Simulation summary

tetragonal intermetallic TaNi6In in P4/mmm, no. 123; DFT-HSE06; volume 12.2 Å³/atom
orthorhombic potassium lithium copper bromide KLiCu2Br4 in I222, no. 23, +0.5% uniaxial strain along [010]; DFT-r2SCAN; volume 27.9 Å³/atom
tetragonal intermetallic NiCo2Al3 in P4/mmm, no. 123; DFT-r2SCAN (remark: without LO-TO splitting); top optical phonon 403 cm-1
LaTaO4 in Cmc21, -3% biaxial strain in the (100) plane; DFT-HSE06; lowest optical phonon at the zone centre (negative if imaginary) 17.22 cm⁻¹
trigonal In2GaTe2Se in P-3m1, no. 164, +3% biaxial strain in the (11-20) plane; DFT-HSE06; theoretical band gap 0.00 eV
hexagonal iron silicide FeSi in P6/mmm, no. 191; DFT-HSE06 (remark: doubtful); energy of formation -0.03 eV/atom; vs experiment: FeSi (P213): formation enthalpy = -76.9 kJ/mol, or -0.399 eV/atom (298 K)
orthorhombic intermetallic Nb5Pd in Cmmm, no. 65, +2% biaxial strain in the (010) plane, other dimensions held; PET-OMat-S (machine-learned potential); energy relative to the unstrained cell 15.86 meV/atom; mean in-plane stress, positive in tension 6.882 GPa
tetragonal indium gold antimonide InAuSb2 in P-4m2, no. 115, on the lattice of InGaSb2; PET-OMat-S (machine-learned potential) (remark: without LO-TO splitting); top optical phonon 156 cm-1